At the r2SCAN level, Tb2AlGe3 (terbium aluminum germanide) (space group Pnma) (remark: 4f moments left out) shows a magnetization M of 0.00 Bohr magnetons per atom.

At the Boltzmann equation in r²SCAN level, BeSnP2 (space group I-42d) shows a lattice thermal conductivity anisotropy ratio κ_max/κ_min at room temperature (BTE, r2SCAN) of 1.12, a lowest principal lattice thermal conductivity at room temperature from the phonon Boltzmann equation with r2SCAN force constants of 33.02 W/m-K, a mean relative phonon linewidth at room temperature (r2SCAN) of 0.3 % and an orientation-averaged phonon thermal conductivity at room temperature from r²SCAN Boltzmann transport calculations of 35.64 W/m-K.